DFT results

Formula & Symmetry & Case & Method & Remark & Result \\
\hline
Ti substituting for Ni at the coincidence interface of NiAl(110) with bcc Ta(110) & - & most favourable solute site, one atom per 0.70 nm² of interface, 2:3 surface-cell matching, twisted by 0°, Ta lattice strained 0.1% and 0.1% & r2SCAN meta-GGA & an idealized interface, with no sites tried inside the Ta & smallest Ti-Al spacing around the Ti solute 2.61 Å; smallest Ti-Ta spacing around the Ti solute 2.64 Å; smallest Ti-Ni spacing around the Ti solute 2.88 Å; Bader charge of the titanium solute 0.82 e; Hirshfeld magnetic moment of the Ti solute 0.00 μB; Voronoi volume of the Ti solute 14.8 Å^3 \\
HfO2 & Pca21 & Si on Hf's site next to Ti on Hf's site, charge -1, C1 symmetry, atom: the defect's Si, with 6 O as neighbours & RPBE at r²SCAN's lattice & - & Einstein wavenumber ν̃_E in the stiffest direction with the remaining atoms held fixed (supercell of 96 sites, one k-point) 504 cm^-1 \\
gas-phase reaction Ni(acac)2 + NH$_{2}$ → Ni(CH$_{3}$C(O)CHC(CH$_{2}$)O)(acac) + NH$_{3}$ & - & acac: acetylacetonate & PW6B95-D3(BJ)//ωB97X-D3(BJ) & the same calculation in ωB97M-V missed its lab check on transition metals' reaction enthalpies; a ground state's spin is unsure & enthalpy of reaction at 298 K -58.3 kJ/mol \\
a bilayer of GaSe-type In2SSe (Se-In-In-S from the bottom) on GaSe-type In2SSe (S-In-In-Se from the bottom) in AbbA BaaB stacking & - & sites lettered from the bottom, anions in capitals & r²SCAN+rVV10 & not checked against measurements & VB maximum position w.r.t. the vacuum above the slab (at 0.19 of the Γ→K segment) -6.249 eV; layer-projected weight of the valence band maximum (VBM) on layer 1 from the bottom 50 %; layer-projected weight of the valence band maximum (VBM) on layer 2 from the bottom 50 %; conduction band minimum at Γ relative to the top vacuum level -4.590 eV; layer 1 character of the conduction-band minimum (bottom layer = 1) 50 %; layer 2 character of the conduction-band minimum (bottom layer = 1) 50 % \\
N diffusion along the Σ13 (431)[-111] symmetric tilt grain boundary in bcc Mo & - & - & DFT (PBEsol) & the same calculation in r2SCAN missed its lab check & relative energy of substitutional N, referenced to the most stable N state there 0.68 eV; energy penalty for interstitial occupancy by N relative to its most stable state there 0.00 eV \\
rhombohedral bismuth selenide & - & phosphorus at an interstitial site, Δμ$_{i}$ = 0 for all elements, relative to the elemental phases & r²SCAN+rVV10 with HSE06 band edges & a lower state may be missing; not checked against measurements & E$_{form}$ (E$_{F}$ at midgap) 1.51 eV; preferred defect charge q with the electron chemical potential at mid-gap 3 e \\
CHF$_{3}$ adsorption on fluorinated bixbyite Y$_{2}$O$_{3}$(111), bridging F coverage 3.1 nm⁻² & - & coverage 0.52 × 10¹⁴ cm⁻², molecular state & r²SCAN+rVV10 & not checked against measurements & adsorption energy E$_{ads}$ (negative = exothermic) -0.66 eV \\
hydroxylated α-cristobalite SiO$_{2}$(101) (single silanols, 4.9 OH/nm²) & - & reaction O-Si(OEt)3* + NH2 → O-Si(OEt)2(OCHMe)* + NH3 (hydrogen abstraction by a radical; following O-H* + Si(OEt)4 → O-Si(OEt)3* + EtOH; the grafted Si is bonded to one O of the surface), lateral cell size 1.63 nm² & r²SCAN+rVV10 & charges from the smooth valence density & effective Bader charge at the TS geometry of the C atom taking part in the reaction 0.42 e; effective Bader charge at the TS geometry of the H atom taking part in the reaction 0.22 e; effective Bader charge at the TS geometry of the N atom taking part in the reaction -0.98 e \\